DFT results

- B8 MgTe, silicon replacing tellurium (SiTe), 1 in 24: HSEsol calculated maximum gap around the Fermi energy 0.878 eV, calculated energy separation between the highest filled and lowest empty states 0.878 eV, total spin moment per cell 2 μB, largest on-site spin moment 0.379 μB [experimental value: undoped MgTe (phase not stated): band gap = 3.49 eV]
- γ-Ge3N4: hybrid DFT (HSE06) calculated maximum gap around the Fermi energy 3.442 eV, calculated energy separation between the highest filled and lowest empty states 3.442 eV
- Hf6IrSb2 (P31m), Pb substituting for Sb, 1 in 6: r2SCAN+SOC near-Fermi-level density of states (DOS, window half-width ≈ 0.4 eV) 0.625 states/eV per atom
- Hf2PdNiSi2 (R3m): DFT (r2SCAN) volume 17.1 A^3/atom
- Hf3Ta2S6Se4 (Cm): vdW-DF-C09 calculated band gap Eg 0.00 eV
- Zr5Sb3P (P63/mcm), neutral N interstitial, 36-atom cell, from the pure elements: PET-OMAD-S (machine-learned potential) E_f 0.23 eV
- Al2PSb(110) slab (I-42d), 4.1 Å film: HSE12 EA 3.41 eV
- La5YAs6 (C2/m): DFT-PBEsol lowest zone-centre optic mode frequency (negative when imaginary) 94.58 1/cm